Calculated properties

Q: What does r2SCAN meta-GGA give for a Zn atom (bonded to 4 O; 2.80 Å from the defect) at an O vacancy holding two H (charge +2; as one H on metal and a hydroxyl; the missing O was bonded to 3 In and 1 Zn; nearest metals Zn at 1.7 Å, In at 2.2 Å, In at 2.3 Å, In at 2.5 Å and Zn at 3.0 Å) in non-crystalline InGaZnO4 (remark: not checked against measurements; a learned potential made the glass; without the cell's charged background, about 0.2 eV higher per unit of positive charge; with the core hole its sign may differ)?
A: The Zn 1s binding energy shift in the initial-state approximation, relative to the Zn mean in the pristine film is -0.23 eV and the Zn 1s BE shift (initial state only, same atom, defective minus pristine) is 0.06 eV.